Computed values

| Compound | System | Functional | Remark | Ionization energy shift with respect to the bare film (referenced to the bulk band edge, average of both faces) [eV] |
|---|---|---|---|---|
| a free-standing (111) film of 5 cation layers cut from polar orthorhombic (Pca21) HfO2 | polar axis c, with 1 × (O replaced by 2 Cl) on each face per 45 Å² cell | one-shot HSE06 on r2SCAN+rVV10 orbitals and geometries | not checked against measurements; it may have no barrier to the lower form; only metastable | 0.78 |